* monoclinic HfO2 (space group P21/c), Si on Hf's site next to W on Hf's site, charge 0, spin 1, about C1 symmetry, nucleus: O with 1 W at 2.03 Å and 2 Hf at 2.05 to 2.14 Å, 2.03 Å from the atom with the most spin: HSE06 ¹⁷O principal hyperfine coupling constant (smallest in magnitude) 0.21 MHz, ¹⁷O A-tensor eigenvalue of intermediate magnitude 1.17 MHz, oxygen-17 hyperfine interaction tensor eigenvalue farthest from zero -6.98 MHz, core-polarization contribution to the ¹⁷O isotropic hyperfine coupling constant 0.87 MHz